Simulation summary

Within HSE06, La2YIn3Se4S2 [P-1] is found to have an energy of mixing ΔE_mix (reference states: La2YIn3S6 and La2YIn3Se6, both in space group C2/m) of -2.171 meV atom⁻¹.